Computed values

Crystal	Space group	System	Theory	Remark	Result
monoclinic Ga$_2$O$_3$	-	gallium monovacancy (V_Ga), defect of charge -3 on the octahedral gallium site, ignoring scattering by free electrons and holes, mean over crystal directions	r2SCAN + T-matrix and Boltzmann transport	this method missed its lab check on dopants that give free carriers; the defect's scattering is probably a little low; a lower structure may have been missed; this charge state may not be the stable one	threshold defect concentration (lowering the lattice thermal conductivity at 300 K by 10%) 2.5e+19 cm⁻³; threshold defect concentration (lowering the lattice thermal conductivity at 300 K by 50%) 3.8e+20 cm⁻³
3C-SiC	F-43m, No. 216	Cl$_{\mathrm{i}}$ defect, charge state +1, free-carrier scattering neglected	PBEsol (partly with r2SCAN force constants) + T-matrix and Boltzmann transport	the same calculation in r2SCAN missed its lab check on dopants that give free carriers; the defect's scattering is probably a little low; may not be converged in the phonon mesh; from a small supercell, whose images affect the defect strongly	threshold defect concentration (lowering the lattice thermal conductivity at 300 K by 10%) 3.6e+18 cm⁻³; threshold defect concentration (lowering the lattice thermal conductivity at 300 K by 50%) 7.2e+19 cm⁻³
MgO	Fm-3m	Ge on Mg's site, charge +2, no free-carrier scattering	PBEsol (partly with r2SCAN force constants) + T-matrix and Boltzmann transport	the same calculation in r2SCAN missed its lab check on dopants that give free carriers; the defect's scattering is probably a little low	threshold defect concentration (lowering the lattice thermal conductivity at 300 K by 10%) 3.4e+19 cm⁻³; threshold defect concentration (lowering the lattice thermal conductivity at 300 K by 50%) 5.2e+20 cm⁻³
alpha-Al$_2$O$_3$	R-3c, No. 167	As$_{\mathrm{O}}$ defect, As shifted off its lattice site (interstitial-like, adjacent vacancy), net defect charge +5, no phonon scattering by carriers, direction-averaged	r2SCAN + T-matrix and Boltzmann transport	this method missed its lab check on dopants that give free carriers; the defect's scattering is probably a little low	threshold defect concentration (lowering the lattice thermal conductivity at 300 K by 10%) 1e+19 cm⁻³; threshold defect concentration (lowering the lattice thermal conductivity at 300 K by 50%) 1.3e+20 cm⁻³
wurtzite GaN	P63mc	Ru on Ga's site, charge +1, no free-carrier scattering, averaged over directions	HSE06 (partly with r2SCAN force constants) + T-matrix and Boltzmann transport	the same calculation in r2SCAN missed its lab check on dopants that give free carriers; the defect's scattering is probably a little low; from a small supercell, whose images affect the defect strongly	threshold defect concentration (lowering the lattice thermal conductivity at 300 K by 10%) 1.3e+19 cm⁻³; threshold defect concentration (lowering the lattice thermal conductivity at 300 K by 50%) 2.1e+20 cm⁻³
GaP	-	phosphorus monovacancy (V_P), charge state +3, free-carrier scattering neglected	r2SCAN + T-matrix and Boltzmann transport	this method missed its lab check on dopants that give free carriers; the defect's scattering is probably a little low; a lower structure may have been missed; this charge state may not be the stable one	threshold defect concentration (lowering the lattice thermal conductivity at 300 K by 10%) 1.1e+18 cm⁻³; threshold defect concentration (lowering the lattice thermal conductivity at 300 K by 50%) 1.8e+19 cm⁻³
AlAs	-	arsenic monovacancy (V_As), charge state +3, free-carrier scattering neglected	r2SCAN + T-matrix and Boltzmann transport	this method missed its lab check on dopants that give free carriers; the defect's scattering is probably a little low; a lower structure may have been missed; this charge state may not be the stable one	threshold defect concentration (lowering the lattice thermal conductivity at 300 K by 10%) 1.4e+18 cm⁻³; threshold defect concentration (lowering the lattice thermal conductivity at 300 K by 50%) 1.7e+19 cm⁻³
bixbyite In2O3	Ia-3	Cu on In's site, S6-symmetric In site, neutral, 2 unpaired electrons	r2SCAN + T-matrix and Boltzmann transport	this method missed its lab check; leaves out scattering by the defect's spin or reorientation	threshold defect concentration (lowering the lattice thermal conductivity at 300 K by 10%) 2.7e+20 cm⁻³
zinc-blende GaAs	F-43m	Se on As's site, charge +1, no free-carrier scattering	r2SCAN + T-matrix and Boltzmann transport	this method missed its lab check on dopants that give free carriers; the defect's scattering is probably a little low	threshold defect concentration (lowering the lattice thermal conductivity at 300 K by 10%) 9.9e+19 cm⁻³
zinc-blende InP	F-43m	As on In's site, charge +2, no free-carrier scattering	r2SCAN + T-matrix and Boltzmann transport	this method missed its lab check on dopants that give free carriers; the defect's scattering is probably a little low	threshold defect concentration (lowering the lattice thermal conductivity at 300 K by 10%) 6.6e+18 cm⁻³; threshold defect concentration (lowering the lattice thermal conductivity at 300 K by 50%) 1e+20 cm⁻³
zinc blende BN	-	P$_{\mathrm{i}}$ defect, charge state +3, free-carrier scattering neglected	r2SCAN + T-matrix and Boltzmann transport	this method missed its lab check on dopants that give free carriers; the defect's scattering is probably a little low	threshold defect concentration (lowering the lattice thermal conductivity at 300 K by 10%) 2.9e+18 cm⁻³; threshold defect concentration (lowering the lattice thermal conductivity at 300 K by 50%) 4.1e+19 cm⁻³
C	Fd-3m, No. 227	Zn$_{\mathrm{i}}$ defect, zero net charge	HSE06 (partly with r2SCAN force constants) + T-matrix and Boltzmann transport	the same calculation in r2SCAN missed its lab check; from a small supercell, whose images affect the defect strongly	threshold defect concentration (lowering the lattice thermal conductivity at 300 K by 10%) 8.4e+17 cm⁻³; threshold defect concentration (lowering the lattice thermal conductivity at 300 K by 50%) 1.2e+19 cm⁻³
AlN	-	P$_{\mathrm{i}}$ defect, charge state -1, free-carrier scattering neglected, directionally averaged	r2SCAN + T-matrix and Boltzmann transport	this method missed its lab check on dopants that give free carriers; the defect's scattering is probably a little low	threshold defect concentration (lowering the lattice thermal conductivity at 300 K by 10%) 1.5e+18 cm⁻³; threshold defect concentration (lowering the lattice thermal conductivity at 300 K by 50%) 2.3e+19 cm⁻³
Si	-	Pt$_{\mathrm{Si}}$ defect, zero net charge	r2SCAN + T-matrix and Boltzmann transport	this method missed its lab check; rough, as its electronic state depends on the k-points; rough, as an atom is too loosely held to be harmonic	threshold defect concentration (lowering the lattice thermal conductivity at 300 K by 10%) 3.3e+17 cm⁻³; threshold defect concentration (lowering the lattice thermal conductivity at 300 K by 50%) 9.9e+18 cm⁻³